Calculations on the (11-20) face of rhombohedral Ba₂OS (space group R-3m) (film 4.1 angstroms in thickness) with HSEsol yield an ionization potential of 4.48 eV.

Calculations on the (11-20) face of rhombohedral Ga₅P₂As₂Sb (space group R3m) (film 8.1 angstroms in thickness) with GGA-PBE yield an ionization potential of 4.95 eV.

With WC, we obtain for the (001) surface of NaLuO2 (space group I41/amd) (10.1 Å film) an ionization potential of 4.37 eV.

With HSE06@PBE, we obtain for the (001) face of B1 potassium iodide (film 14.0 angstroms in thickness) an ionization potential of 6.38 eV. In the lab, KI (Fm-3m) shows an ionisation energy of 7 eV (approximate intrinsic photoelectric threshold, photoemission threshold).

Calculations on the (10-11) surface of ilmenite CdTiO3 (space group R-3) (17.3 Å film) with GGA-PBEsol yield an ionization potential of 6.26 eV.

With GGA-PBE, we obtain for the (10-11) face of rhombohedral GaAlO₃ (space group R-3) (film 12.2 angstroms in thickness) an ionization potential of 7.05 eV.

Calculations on the (110) surface of half-Heusler YAuSn (space group F-43m) (4.7 Å film) with HSE06@PBE yield an ionization potential of 3.81 eV.

With GGA-PBE, we obtain for the (11-20) face of CuPt-ordered GaAlAs₂ (space group R3m) (film 10.1 angstroms in thickness) an ionization potential of 5.14 eV.

With HSE06 hybrid DFT, we obtain for the (001) face of scheelite zirconium germanate (film 7.9 angstroms in thickness) an ionization potential of 8.70 eV.

Calculations on the (10-10) face of trigonal In₆PN₅ (space group P31m) (film 10.9 angstroms in thickness) with HSE06 hybrid DFT (remark: doubtful: the step to a band edge, which was taken from another method's bands, may not hold here) yield an ionization potential of 5.37 eV.

Calculations on the (11-20) face of rhombohedral In₂CS (space group R3m) (film 3.8 angstroms in thickness) with GGA-PBEsol yield an ionization potential of 5.23 eV.

With rSCAN, we obtain for a two-dimensional crystal of Ge₂AsP (remark: doubtful) an ionization potential of 5.65 eV.